{"formula": "ScMgPd2", "sg": "P4/mmm, #123", "xc": "r2SCAN", "interband ε2 (3 eV)": 8.1, "interband ε2 (5 eV)": 8.7}
{"formula": "SrAu8Bi3", "sg": "P3m1, #156", "xc": "r2SCAN", "interband ε2 (3 eV)": 14, "interband ε2 (5 eV)": 6.1}
{"formula": "Ca5Pd2Ga", "sg": "I4/mcm, #140", "xc": "r2SCAN", "interband ε2 (3 eV)": 4.6, "interband ε2 (5 eV)": 4.0}
{"formula": "ZrIn2Al", "sg": "P4/mmm, #123", "xc": "r2SCAN", "interband ε2 (3 eV)": 15, "interband ε2 (5 eV)": 13}
{"formula": "Cu2Sb", "sg": "C2/m", "xc": "r2SCAN+rVV10", "interband ε2 (3 eV)": 10, "interband ε2 (5 eV)": 7.4}
{"formula": "Sc4GaCSb", "sg": "Cmcm, #63", "xc": "r2SCAN", "interband ε2 (0.5 eV)": 25, "interband ε2 (0.75 eV)": 25, "interband ε2 (1 eV)": 22, "interband ε2 (1.25 eV)": 21, "interband ε2 (1.5 eV)": 24, "interband ε2 (2 eV)": 14}
{"formula": "Cu2CoGa", "sg": "P4/mmm", "xc": "r2SCAN", "interband ε2 (3 eV)": 12, "interband ε2 (5 eV)": 8.2}
{"formula": "TiNbAl", "sg": "Pnma", "xc": "r2SCAN", "interband ε2 (0.5 eV)": 58, "interband ε2 (0.75 eV)": 51, "interband ε2 (1 eV)": 42, "interband ε2 (1.25 eV)": 36, "interband ε2 (1.5 eV)": 30, "interband ε2 (2 eV)": 27}